compound & system & theory & remark & result \\
\hline
monoclinic hafnium oxide & zirconium incorporated on the hafnium sublattice paired with titanium incorporated on the hafnium sublattice, charge +1, spin 1/2, about C1 symmetry, nucleus: Hf with 7 O at 2.03 to 2.27 Å, 2.27 Å from the atom with the most spin & PBEsol on HSE06 geometries & - & net spin within the atom's Voronoi cell -0.008 electrons \\
gas-phase dissociative electron attachment e⁻ + InCl2(hfac) → InCl(hfac)⁻ + Cl & hfac: hexafluoroacetylacetonato & ωB97M-V//ωB97X-D3(BJ) & not checked against measurements & thermochemical threshold E$_{th}$(0 K) 0.35 eV \\